formula, space group, system, method, remark, result
"B-substituted SiGe (F-43m, 3.7% B occupancy on the Si site, 8.7×10²⁰ cm⁻³)", -, "chemically ordered alloy, periodic neutral impurities, r2SCAN lattice of the undoped host, spin-orbit coupling neglected", TASK on r2SCAN geometries, the same calculation in HSE06 missed its lab check, "calculated band gap change of the undoped host at the same hole concentration in a jellium background 0.021 eV; optical effective mass of the undoped host with the same number of holes in a jellium background 0.302 m0; unscreened ħω_p (undoped host, same hole concentration in jellium) 1.99 eV"
an adatom of O on free-standing monolayer MoSi2N4, -, -, DFT-HSE06, "such sites, shapes and spins missed their lab check", net Bader charge of O in the 0 charge state -1.57 e; net spin polarization N_↑ − N_↓ in the -1 charge state 1 Bohr magnetons; nearest-neighbour O–Si distance in charge state -1 1.53 Å; height of the O atom above the outermost atomic plane (q = -1) 2.31 Å; net Bader charge of O in the -1 charge state -1.59 e; net spin polarization N_↑ − N_↓ in the -2 charge state 0.0 Bohr magnetons
OH-terminated amorphous HfO2 (6.7 OH nm⁻²), -, "reaction Ru(dmbd)(CO)3 → Ru(dmbd)(CO)2* + CO (Ru(dmbd)(CO)3 = tricarbonyl(2,3-dimethylbutadiene)ruthenium), 1.19 nm² supercell, gas pressure 10 Pa", transition-state theory on optB88-vdW//r2SCAN+rVV10, r2SCAN+rVV10 missed its lab check on sticking probabilities; one patch of a glass that a learned potential made; other bonds change too; the saddle may be that of another motion, "Arrhenius activation energy of the reaction from the adsorbed state at 250 °C 1.70 eV; log10[k(250 °C)/s⁻¹] for the adsorbed precursor state reacting -3.2; log10 k_r (reverse reaction, k_r in s⁻¹) at 250 °C 9.3; log10 of the reactive uptake coefficient at 250 °C -11.1"
elementary step AlHF* + * → AlF* + H* on Ir(111), -, -, optB88-vdW//rev-vdW-DF2, the same calculation in rev-vdW-DF2 missed its lab check; a bond is so stretched that an adsorbate may be little more than its pieces; no saddle was found on the path, ΔE_max of the proposed path vs. adsorbed reactant 0.20 eV
amorphous Si3N4 with surface densities of 4.3 NH2 and 4.3 NH per nm², -, "reaction N-H* + Hf(NMe2)4 → N-Hf(NMe2)3* + HNMe2 (Hf(NMe2)4 = tetrakis(dimethylamido)hafnium) at a full inhibitor layer of HCOOH (bound by HCOOH + NH2* → CHO2* + NH3; 4.3 per nm²), less one molecule per cell,, 1.16 nm² supercell", r2SCAN+rVV10, not checked against measurements; its edge-sharing tetrahedra may be unusually reactive; one patch of a glass that a learned potential made; the slab has a lower form, "reaction energy to the adsorbed products, relative to the separated reactants -1.12 eV"
wurtzite aluminum nitride, P63mc, "Y_Al-Vac_Al pair, total spin moment of 3 μB in the 0 charge state and 2 μB in the -1 charge state", HISS, the spin is unsure, "generalized coordinate change ΔQ, charge states 0/-1 1.21 amu^½ Å; largest single-atom relaxation between charge states 0 and -1 0.10 Å"
Zn substituting for Ru at the Σ5 (310)[001] symmetric tilt grain boundary in CsCl-type RuAl, -, "substituting on the most open Ru site, one solute atom per 0.84 nm²", DFT-r2SCAN, not checked against measurements, E_seg relative to a substitutional site in bulk RuAl (negative if bound) -0.52 eV
an extra Na atom in amorphous TiSi, -, "relaxed from the largest voids, mean over sites", DFT-r2SCAN, a learned potential made the glass, Bader charge of Na at its equilibrium site 0.75 e; Bader volume of Na at its equilibrium site 7.3 Å3; magnetic moment of Na at its equilibrium site 0.0 Bohr magnetons; nearest-neighbor distance of Na in the relaxed structure 2.63 Å